compound, case, theory, closest P-Cu separation at the solute atom [Å], net Bader charge of the P solute [e], Voronoi volume of the P solute [Å3]
P at the Σ5 (310)[001] symmetric tilt grain boundary in fcc Cu, "most stable site, one solute atom per 0.81 nm²", r²SCAN, 2.24, -0.57, 11.6